| Compound | Case | Theory | Remark | net atomic charge of Hf in the product from Hirshfeld population analysis [e] | Si Hirshfeld charge (reaction site, product) [e] |
|---|---|---|---|---|---|
| the gas-phase reaction HfI4 + cyclo[OSiH2OSiH2] → Hf(OSiH2OSiH2I)I3 | second reactant: a molecular model of a siloxane ring of two Si; surface modeled: silica | ωB97X-D3(BJ) | the new group bends back onto the metal, which a surface may not allow; the bond is only partly broken in the product | 0.48 | 0.40 |
| the gas-phase reaction HfI4 + cyclo[NHSiH2NHSiH2] → Hf(NHSiH2NHSiH2I)I3 | second reactant: a molecular model of a silazane ring of two Si; surface modeled: silicon nitride | ωB97X-D3(BJ) | the new group bends back onto the metal, which a surface may not allow | 0.50 | 0.32 |
| gas-phase reaction Hf(CH3)2Cp2 + cyclo[OSiH2OSiH2OSiH2OSiH2] → Hf(OSiH2OSiH2OSiH2OSiH2CH3)(CH3)Cp2 | second reactant: a molecular model of a siloxane ring of four Si; surface modeled: silica | ωB97X-D3(BJ) | - | 0.58 | 0.41 |
| gas-phase reaction HfCpCl3 + SiH3OSiOSiH3 → Hf(SiCl(OSiH3)2)CpCl2 | second reactant: a molecular model of a twofold Si, which is a silylene; surface modeled: silica | ωB97X-D3(BJ) | - | 0.50 | 0.31 |